DFT (r2SCAN) run on KAuCl4 (potassium tetrachloroaurate) in C2/c, monoclinic, with the lattice vectors of RbAuCl4 finished: average nearest-neighbor distance = 2.484 angstrom, average nearest-neighbor distance at the 10-coordinate K site = 3.488 angstrom